crystal  case  theory  remark  result
amorphous InGaZnO4  O atom (neighbours Ga at 1.92 Å (which has 4 O), Zn at 2.08 Å (4 O), Zn at 2.08 Å (4 O), In at 2.18 Å (5 O)), defect-free, quenched sample 4, 1 eV broadening, energy scale calibrated to ZnO's measured peak  r2SCAN with a full core hole  not checked against measurements; a learned potential made the glass  X-ray absorption cross-section σ at O K-edge peak 1 of 4 1.07 Mb; σ_abs at O K-edge peak 2 of 4 1.11 Mb; photoabsorption cross-section σ at the 3rd of 4 O K-edge peaks 0.41 Mb; cross section at the 4th of 4 maxima in the O K-edge XANES 0.39 Mb
α-cristobalite SiO2(101) surface with 4.9 single silanol groups per nm²  C atom (in a molecule with no bond to the surface; bonded to H and 2 C) of intact adsorbed hexafluoroacetylacetone (enol), coverage 0.61 × 10¹⁴ cm⁻²  r2SCAN on r2SCAN+rVV10 geometries  -  C Bader charge (ground state) 0.13 e; Bader atomic charge q(C) in the core-hole final state, hole charge counted -1.20 e; Bader electrons gained by the adsorbate upon core-hole creation (overestimates the charge transfer) 0.06
amorphous HfO2 with 6.7 OH groups/nm²  C atom (in C5H9O2; bonded to 2 O and C) of reacted tBuCOOH (split into C5H9O2 (on Hf) and H (on O)), coverage 0.84 × 10¹⁴ cm⁻²  HSE06 ΔSCF on r2SCAN+rVV10 geometries  not checked against measurements; one small patch, and a learned potential made the glass; other products may be lower; less sure, as electrons probably drifted into a level that the hole pulls down  core-level C 1s binding-energy shift (relative to C bonded to 2 O and C in gaseous tBuCOOH) -1.73 eV
clean Ru(0001) surface  RuO4 adsorbed on a full inhibitor layer of methanesulfonic acid (bound by MeSO3H → CH3SO3* + ½ H2; 5.7 per nm²), less one molecule per cell,, simulation cell cross-section 1.57 nm²  optB88-vdW//r2SCAN+rVV10  not checked against measurements; its electronic state is in doubt  molecular adsorption energy (negative if bound) -2.93 eV